Simulation summary

amorphous indium zinc oxide with an atomic In:Zn ratio of 2:1, Zn atom (neighbours O at 1.91, 1.92, 1.93 and 2.16 Å; nearest metal Zn at 2.71 Å; 2.91 Å from the defect) at an O vacancy (charge +2; the missing O was bonded to 3 In and 1 Zn; nearest metals In at 2.3 Å, In at 2.5 Å, In at 2.6 Å, In at 2.8 Å and Zn at 2.9 Å) | r2SCAN ΔSCF (remark: not checked against measurements; a learned potential made the glass; includes a lasting rearrangement of the glass; without the cell's charged background, about 0.2 eV higher per unit of positive charge) | core-level Zn 2p binding-energy shift (relative to its element's mean in the defect-free film): 0.10 eV
amorphous InGaZn4O7 with an amorphous HfO2 overlayer, Zn atom (bonded to 4 O at 1.95 to 2.06 Å; 2.6 Å from the defect's centre; 1.8 Å into the amorphous InGaZn4O7 from the interface) at an O vacancy (charge +2; 0.6 Å into the amorphous InGaZn4O7 from the interface) in a stack | r2SCAN ΔSCF on HSE06 geometries (remark: atoms' shifts narrowly missed their lab check; one small model of the interface; includes a wider rearrangement of the stack) | core-level Zn 2p binding-energy shift (relative to the same atom without the defect): 0.29 eV
amorphous gallium zinc oxide with an atomic Ga:Zn ratio of 1:2, Zn atom (neighbours O at 1.97, 2.02, 2.13 and 2.24 Å; H at 1.64 Å; nearest metal Zn at 2.57 Å; 1.64 Å from the defect) at interstitial H (charge -1; as H on metal; nearest metals Zn at 1.6 Å, Zn at 1.7 Å, Zn at 2.3 Å, Zn at 2.5 Å and Ga at 2.9 Å) | HSE06 ΔSCF on r2SCAN geometries (remark: not checked against measurements; a learned potential made the glass; usually not the lowest form at this charge; without the cell's charged background, about 0.2 eV higher per unit of positive charge) | core-level Zn 2p binding-energy shift (relative to its element's mean in the defect-free film): -0.18 eV
amorphous In-Ga-Zn-O (In:Ga:Zn = 5:1:6), Zn atom (neighbours O at 1.95, 1.97 and 1.98 Å; H at 1.66 Å; nearest metal Zn at 2.92 Å; 1.66 Å from the defect) at an O vacancy holding two H (charge +2; as one H on metal and a hydroxyl; the missing O was bonded to 1 In and 2 Zn; nearest metals Zn at 1.9 Å, Zn at 2.0 Å, In at 2.2 Å, Zn at 2.7 Å and Zn at 3.1 Å) | LAK ΔSCF on r2SCAN geometries (remark: not checked against measurements; a learned potential made the glass; without the cell's charged background, about 0.2 eV higher per unit of positive charge) | core-level Zn 2p binding-energy shift (relative to its element's mean in the defect-free film): 0.06 eV
amorphous In-Ga-Zn oxide (In:Ga:Zn = 2:1:3), Zn atom (neighbours O at 1.96, 1.97 and 1.98 Å; H at 1.64 Å; nearest metal Zn at 2.73 Å; 1.64 Å from the defect) at an O vacancy holding two H (charge 0; as two H on metals; the missing O was bonded to 1 Ga and 3 Zn; nearest metals Zn at 1.9 Å, Zn at 2.0 Å, Zn at 2.5 Å, Ga at 3.2 Å and Zn at 3.3 Å) | HSE06 ΔSCF on r2SCAN geometries (remark: not checked against measurements; a learned potential made the glass) | core-level Zn 2p binding-energy shift (relative to its element's mean in the defect-free film): -0.12 eV
amorphous In-Zn oxide (In:Zn = 1:3), Zn atom (neighbours O at 1.95, 1.99 and 2.07 Å; H at 1.62 Å; nearest metal Zn at 2.74 Å; 1.62 Å from the defect) at an O vacancy with one H 3.2 Å away (charge -1; as H on metal; the missing O was bonded to 4 Zn; the metals nearest to the vacant site are Zn at 1.5 Å, Zn at 1.6 Å, Zn at 2.0 Å, Zn at 2.7 Å and Zn at 3.2 Å) | HSE06 ΔSCF on r2SCAN geometries (remark: not checked against measurements; a learned potential made the glass; it may ionize in a larger cell; metals trap two of the electrons, and in HSE06 such forms are almost never as stable as charge +1; without the cell's charged background, about 0.2 eV higher per unit of positive charge) | core-level Zn 2p binding-energy shift (relative to its element's mean in the defect-free film): 0.18 eV
amorphous InGaZnO4 with an amorphous Al2O3 overlayer, Zn atom (bonded to 4 O at 1.96 to 2.02 Å; 2.5 Å from the defect's centre; 3.9 Å into the amorphous InGaZnO4 from the interface) at an O vacancy with added H (charge +3; 1.6 Å into the amorphous InGaZnO4 from the interface) in a stack | r2SCAN ΔSCF on HSE06 geometries (remark: atoms' shifts narrowly missed their lab check; one small model of the interface; includes a wider rearrangement of the stack; an unsure alignment; atoms move off their sites; the passivant doesn't stay bonded at the defect) | core-level Zn 2p binding-energy shift (relative to the mean line inside the amorphous InGaZnO4 without the defect): 1.11 eV
amorphous In-Ga-Zn-O (In:Ga:Zn = 1:3:2), Zn atom (with a share of the trapped electrons; neighbours O at 2.03, 2.10 and 2.16 Å; nearest metal Ga at 2.45 Å; 1.16 Å from the defect) at an O vacancy (charge 0; the missing O was bonded to 1 Ga and 3 Zn; nearest metals Zn at 1.2 Å, Ga at 1.4 Å, Zn at 3.0 Å, Zn at 3.2 Å and Ga at 3.2 Å) | HSE06 ΔSCF on r2SCAN geometries (remark: not checked against measurements; a learned potential made the glass; includes a lasting rearrangement of the glass) | core-level Zn 2p binding-energy shift (relative to its element's mean in the defect-free film): 0.19 eV
AlN, complex formed by an O substitutional on N and a Zn substitutional on Al, charge 0, atom: Zn with 3 N at 1.96 to 1.98 Å and 1 O at 2.25 Å, part of the defect | PBEsol ΔSCF on r2SCAN geometries (remark: such values missed their lab check, which had only other elements) | core-level Zn 2p binding-energy shift (relative to Zn on Al's site at charge -1): 1.06 eV
amorphous In-Ga-Zn-O (In:Ga:Zn = 1:3:6), Zn atom (neighbours O at 1.86 and 1.86 Å; H at 1.58 Å; nearest metal Zn at 2.99 Å; 1.58 Å from the defect) at an O vacancy holding one H (charge +1; as H on metal; the missing O was bonded to 1 Ga and 3 Zn; nearest metals Zn at 1.7 Å, Zn at 2.1 Å, Ga at 2.7 Å, Zn at 2.7 Å and Ga at 3.5 Å) | r2SCAN ΔSCF (remark: not checked against measurements; a learned potential made the glass; without the cell's charged background, about 0.2 eV higher per unit of positive charge) | core-level Zn 2p binding-energy shift (relative to its element's mean in the defect-free film): 0.69 eV
amorphous In-Ga-Zn oxide (In:Ga:Zn = 2:1:2), Zn atom (neighbours O at 1.93, 1.94 and 1.97 Å; H at 1.63 Å; nearest metal Zn at 3.06 Å; 1.63 Å from the defect) at interstitial H (charge -1; as H on metal; nearest metals Zn at 1.6 Å, In at 1.9 Å, Ga at 3.4 Å, Zn at 3.5 Å and Zn at 3.5 Å) | LAK ΔSCF on r2SCAN geometries (remark: not checked against measurements; a learned potential made the glass; usually not the lowest form at this charge; without the cell's charged background, about 0.2 eV higher per unit of positive charge) | core-level Zn 2p binding-energy shift (relative to its element's mean in the defect-free film): 0.24 eV
amorphous indium zinc oxide with an atomic In:Zn ratio of 1:5, Zn atom (neighbours O at 1.89, 1.90, 1.91 and 2.26 Å; nearest metal Zn at 2.89 Å; 2.17 Å from the defect) at interstitial H (charge +1; as a hydroxyl; nearest metals Zn at 2.2 Å, Zn at 2.4 Å, Zn at 2.4 Å, Zn at 2.7 Å and In at 2.7 Å) | LAK ΔSCF on r2SCAN geometries (remark: not checked against measurements; a learned potential made the glass; includes a lasting rearrangement of the glass; without the cell's charged background, about 0.2 eV higher per unit of positive charge) | core-level Zn 2p binding-energy shift (relative to its element's mean in the defect-free film): 0.36 eV
amorphous InGa3Zn2O8 with an amorphous Al2O3 overlayer, Zn atom (bonded to 4 O at 1.88 to 2.22 Å; 2.3 Å from the defect's centre; 1.5 Å into the amorphous InGa3Zn2O8 from the interface) at interstitial H (charge +1; 0.9 Å into the amorphous InGa3Zn2O8 from the interface) in a stack | r2SCAN ΔSCF on HSE06 geometries (remark: atoms' shifts narrowly missed their lab check; one small model of the interface) | core-level Zn 2p binding-energy shift (relative to the same atom without the defect): 0.67 eV
amorphous gallium zinc oxide with an atomic Ga:Zn ratio of 1:5, Zn atom (neighbours O at 1.90, 1.97 and 2.06 Å; H at 1.63 Å; nearest metal Zn at 2.83 Å; 1.63 Å from the defect) at an O vacancy holding one H (charge +1; as H on metal; the missing O was bonded to 1 Ga and 2 Zn; nearest metals Zn at 1.7 Å, Zn at 1.9 Å, Ga at 2.4 Å, Zn at 2.8 Å and Zn at 2.8 Å) | LAK ΔSCF on r2SCAN geometries (remark: not checked against measurements; a learned potential made the glass; without the cell's charged background, about 0.2 eV higher per unit of positive charge) | core-level Zn 2p binding-energy shift (relative to its element's mean in the defect-free film): 0.48 eV
amorphous indium zinc oxide with an atomic In:Zn ratio of 5:1, Zn atom (neighbours O at 1.91, 1.97, 1.97 and 2.01 Å; nearest metal In at 3.01 Å), quenched, defect-free, sample ID 5 | r2SCAN ΔSCF (remark: not checked against measurements; a learned potential made the glass) | core-level Zn 2p binding-energy shift (relative to its element's mean in the defect-free film): -0.15 eV
amorphous In-Ga-Zn-O (In:Ga:Zn = 1:1:4), nearest metal to an H on metal at interstitial H (charge -1) | LAK ΔSCF on r2SCAN geometries (remark: not checked against measurements; a learned potential made the glass; without the cell's charged background, about 0.2 eV higher per unit of positive charge; some sites include a lasting rearrangement of the glass; most sites probably have a lower form) | core-level Zn 2p binding-energy shift (relative to its element's mean in the defect-free film, mean over the 14 sites where it's bonded to 3 O and 1 H): 0.12 eV | core-level Zn 2p binding-energy shift (relative to its element's mean in the defect-free film, mean over the 3 sites where it's bonded to 4 O and 1 H): 0.02 eV
amorphous In-Ga-Zn-O (In:Ga:Zn = 1:1:2), metal with a share of the trapped electrons at an O vacancy holding one H (charge -1; with two electrons trapped on metals) | LAK ΔSCF on r2SCAN geometries (remark: not checked against measurements; a learned potential made the glass; without the cell's charged background, about 0.2 eV higher per unit of positive charge; most sites may ionize in a larger cell; some sites include a lasting rearrangement of the glass; most sites are probably less stable than at charge +1) | core-level Zn 2p binding-energy shift (relative to its element's mean in the defect-free film, mean over 14 sites where that is Zn): -0.07 eV | core-level Zn 2p binding-energy shift (relative to its element's mean in the defect-free film, lowest of 14 sites where that is Zn): -0.48 eV | core-level Zn 2p binding-energy shift (relative to its element's mean in the defect-free film, highest of 14 sites where that is Zn): 0.61 eV
a-InGaZnO4 cooled at a rate of 270 × 10¹² K/s, Zn atom (neighbours O at 1.93, 1.95, 2.11 and 2.16 Å; nearest metal Ga at 2.98 Å; 3.5 Å from the defect) at an O vacancy (charge +2; the missing O was bonded to 1 In and 2 Ga; nearest metals Ga at 2.0 Å, In at 2.1 Å, In at 2.8 Å, Ga at 3.0 Å and Ga at 3.1 Å) | r2SCAN ΔSCF (remark: not checked against measurements; a learned potential made the glass; without the cell's charged background, about 0.2 eV higher per unit of positive charge) | core-level Zn 2p binding-energy shift (relative to its element's mean in the defect-free film): 0.95 eV
c-In2O3, complex formed by a Zn substitutional on In and a Zn substitutional on In, charge 0, on the In site with 6 O at 2.13 to 2.23 Å, atom: Zn with 6 O at 2.02 to 2.33 Å, part of the defect | r2SCAN ΔSCF (remark: such values missed their lab check, which had only other elements) | core-level Zn 2p binding-energy shift (relative to Zn on In's site at charge -1): 0.51 eV | initial-state part of the Zn 2p shift (relative to Zn on In's site at charge -1): 0.53 eV | final-state (screening) part of the Zn 2p shift (relative to Zn on In's site at charge -1): -0.02 eV
amorphous gallium zinc oxide with an atomic Ga:Zn ratio of 1:1, metal atom (of those within 4 Å) whose 1s level changes most at interstitial H (charge +1) | HSE06 ΔSCF on r2SCAN geometries (remark: not checked against measurements; a learned potential made the glass; without the cell's charged background, about 0.2 eV higher per unit of positive charge; some sites include a lasting rearrangement of the glass) | core-level Zn 2p binding-energy shift (relative to its element's mean in the defect-free film, lowest of 14 sites where that is Zn): -0.21 eV | core-level Zn 2p binding-energy shift (relative to its element's mean in the defect-free film, highest of 14 sites where that is Zn): 0.94 eV
amorphous SiO2 on amorphous InGaZnO4, Zn atom (bonded to 4 O at 1.92 to 2.19 Å; 3.3 Å from the defect's centre; 6.2 Å into the amorphous InGaZnO4 from the interface) at an O vacancy with added 2 H (charge +4; 6.0 Å into the amorphous InGaZnO4 from the interface) in a stack | HSE06 ΔSCF (remark: atoms' shifts narrowly missed their lab check; one small model of the interface; includes a wider rearrangement of the stack; an unsure alignment; the passivant doesn't stay bonded at the defect) | core-level Zn 2p binding-energy shift (relative to the mean line inside the amorphous InGaZnO4 without the defect): 0.67 eV
amorphous indium zinc oxide with an atomic In:Zn ratio of 1:1, Zn atom (neighbours O at 1.88, 1.90 and 2.03 Å; H at 1.65 Å; nearest metal Zn at 2.90 Å; 1.65 Å from the defect) at an O vacancy holding one H (charge +1; as H on metal; the missing O was bonded to 1 In and 2 Zn; nearest metals Zn at 1.8 Å, In at 2.1 Å, Zn at 2.4 Å, Zn at 3.4 Å and Zn at 3.5 Å) | LAK ΔSCF on r2SCAN geometries (remark: not checked against measurements; a learned potential made the glass; the structure isn't a minimum in HSE06; without the cell's charged background, about 0.2 eV higher per unit of positive charge) | core-level Zn 2p binding-energy shift (relative to its element's mean in the defect-free film): 0.28 eV
amorphous In-Zn oxide (In:Zn = 1:2), Zn atom (neighbours O at 1.99, 2.00 and 2.00 Å; H at 1.74 Å; nearest metal Zn at 2.91 Å; 1.74 Å from the defect) at an O vacancy holding one H (charge +1; as H on metal; the missing O was bonded to 2 In and 2 Zn; nearest metals Zn at 1.9 Å, In at 2.1 Å, In at 2.2 Å, Zn at 2.7 Å and Zn at 3.4 Å) | HSE06 ΔSCF on r2SCAN geometries (remark: not checked against measurements; a learned potential made the glass; includes a lasting rearrangement of the glass; without the cell's charged background, about 0.2 eV higher per unit of positive charge) | core-level Zn 2p binding-energy shift (relative to its element's mean in the defect-free film): 0.22 eV
zinc-blende ZnS in F-43m, #216, complex formed by an Ag substitutional on Zn and the S vacancy, charge +1, atom: Zn with 3 S at 2.24 to 2.26 Å, 2.9 Å from the defect | HSE06 ΔSCF on r2SCAN geometries (remark: such values missed their lab check, which had only other elements) | core-level Zn 2p binding-energy shift (relative to the perfect crystal): 1.12 eV
amorphous InGaZn4O7 with an amorphous Al2O3 overlayer, Zn atom (bonded to 4 O at 1.88 to 2.13 Å; 3.4 Å from the defect's centre; 4.0 Å into the amorphous InGaZn4O7 from the interface) at N on O's site with added H (charge +5; spin moment 1 μB; 6.7 Å into the amorphous InGaZn4O7 from the interface) in a stack | HSE06 ΔSCF (remark: atoms' shifts narrowly missed their lab check; one small model of the interface; the mean of any spin-split line; includes a wider rearrangement of the stack; an unsure alignment; atoms move off their sites) | core-level Zn 2p binding-energy shift (relative to the same atom without the defect): 1.55 eV
amorphous In-Ga-Zn-O (In:Ga:Zn = 10:1:1), Zn atom (neighbours O at 1.91, 2.02 and 2.03 Å; H at 1.54 Å; nearest metal Ga at 3.04 Å; 1.54 Å from the defect) at an O vacancy with one H 3.3 Å away (charge -1; as H on metal; the missing O was bonded to 2 Ga and 1 Zn; the metals nearest to the vacant site are Ga at 1.6 Å, In at 2.0 Å, Ga at 2.2 Å, Zn at 3.3 Å and In at 3.7 Å) | r2SCAN ΔSCF (remark: not checked against measurements; a learned potential made the glass; it may ionize in a larger cell; metals trap two of the electrons, and in HSE06 such forms are almost never as stable as charge +1; includes a lasting rearrangement of the glass; without the cell's charged background, about 0.2 eV higher per unit of positive charge) | core-level Zn 2p binding-energy shift (relative to its element's mean in the defect-free film): -0.16 eV
amorphous In-Ga-Zn-O (In:Ga:Zn = 5:1:3), Zn atom (neighbours O at 1.95, 1.95, 1.97 and 2.09 Å; nearest metal In at 2.85 Å; 2.23 Å from the defect) at an O vacancy (charge +2; the missing O was bonded to 2 In and 2 Zn; nearest metals In at 2.1 Å, Zn at 2.2 Å, In at 2.6 Å, Zn at 2.8 Å and In at 3.4 Å) | HSE06 ΔSCF on r2SCAN geometries (remark: not checked against measurements; a learned potential made the glass; without the cell's charged background, about 0.2 eV higher per unit of positive charge) | core-level Zn 2p binding-energy shift (relative to its element's mean in the defect-free film): 0.58 eV
amorphous In-Ga-Zn-O (In:Ga:Zn = 3:1:2), Zn atom (neighbours O at 1.91, 1.92, 2.00 and 2.03 Å; nearest metal Ga at 2.77 Å; 3.78 Å from the defect) at interstitial H (charge +1; as a hydroxyl; nearest metals Ga at 2.3 Å, In at 2.7 Å, In at 2.7 Å, In at 2.9 Å and In at 2.9 Å) | r2SCAN ΔSCF (remark: not checked against measurements; a learned potential made the glass; includes a lasting rearrangement of the glass; without the cell's charged background, about 0.2 eV higher per unit of positive charge) | core-level Zn 2p binding-energy shift (relative to its element's mean in the defect-free film): -0.04 eV
amorphous In-Ga-Zn-O (In:Ga:Zn = 3:1:1), Zn atom (neighbours O at 1.95, 1.97, 2.03 and 2.07 Å; nearest metal In at 3.10 Å), quenched, defect-free, sample ID 5 | r2SCAN ΔSCF (remark: not checked against measurements; a learned potential made the glass) | core-level Zn 2p binding-energy shift (relative to its element's mean in the defect-free film): 0.12 eV
ZnSe, Sn substitutional on Zn, charge 0, atom: Zn with 4 Se at 2.44 to 2.46 Å, 4.1 Å from the defect | HSE06 ΔSCF on r2SCAN geometries (remark: such values missed their lab check, which had only other elements) | core-level Zn 2p binding-energy shift (relative to the perfect crystal): 0.00 eV
amorphous In-Ga-Zn oxide (In:Ga:Zn = 3:2:1), Zn atom (neighbours O at 1.94, 1.97, 2.02 and 2.08 Å; nearest metal In at 3.00 Å; 2.35 Å from the defect) at an O vacancy (charge +2; the missing O was bonded to 1 Ga and 3 Zn; nearest metals Zn at 2.4 Å, Zn at 2.5 Å, Zn at 2.6 Å, Ga at 2.7 Å and In at 3.1 Å) | r2SCAN ΔSCF (remark: not checked against measurements; a learned potential made the glass; without the cell's charged background, about 0.2 eV higher per unit of positive charge) | core-level Zn 2p binding-energy shift (relative to its element's mean in the defect-free film): 0.24 eV
GaAs, complex formed by an O substitutional on As and a Zn substitutional on Ga, charge 0, atom: Zn with 3 As at 2.38 Å, part of the defect | r2SCAN ΔSCF (remark: such values missed their lab check, which had only other elements; one k-point can split like atoms by about 0.3 eV) | core-level Zn 2p binding-energy shift (relative to Zn on Ga's site at charge -1): 0.79 eV | initial-state part of the Zn 2p shift (relative to Zn on Ga's site at charge -1): 0.63 eV | final-state (screening) part of the Zn 2p shift (relative to Zn on Ga's site at charge -1): 0.16 eV